crystal  space group  system  theory  result
La2VTe5  P1  -  r2SCAN+rVV10  crystallographic density D_x 6.69 g/cm^3; formation energy with respect to competing phases 30 meV per atom; E_coh 4.60 eV atom⁻¹; DOS at the Fermi level 0.17 per eV per atom
Ga5Ge2  Pnma  without spin polarization  r2SCAN  crystallographic density D_x 4.82 g/cm^3; E_coh 3.11 eV atom⁻¹